First-principles data

| crystal | space group | method | formation energy per atom [eV/atom] |
|---|---|---|---|
| SnZrS₂Se₂ | Cm, no. 8 | HSE06+D3(BJ) | -1.05 |
| SnReS4 | R3m | r²SCAN+D3(BJ) | -0.30 |
| InTi₂NbB | P4/mmm, no. 123 | r2SCAN meta-GGA | -0.37 |
| AlGa3Te4 | Pm-3m | GGA-PBEsol | -0.26 |